First-principles data

- Al substituting for Ni at the Σ3 (111)[11̄0] symmetric tilt grain boundary in CsCl-type NiAl, 1.76 solute atoms/nm²: r2SCAN minimum Al-Ni internuclear distance 2.26 Å, minimum Al-Al internuclear distance 2.57 Å, expansion normal to the boundary relative to the clean boundary 0.08 Å
- isolated system of one neutral copper atom and one neutral krypton atom, head-on impact, CM-frame energies, lowest electronic state obtained: scalar-relativistic r2SCAN (remark: not checked against measurements) distance of closest approach at 1000 eV 0.588 Å, distance of closest approach at 3000 eV 0.4088 Å